First-principles data

When Na2PdH6 (Fm-3m) (+3% uniaxial strain along [001]) is calculated with r2SCAN+D3(BJ) (remark: without LO-TO splitting), the top zone-centre optical mode is 2010 cm⁻¹.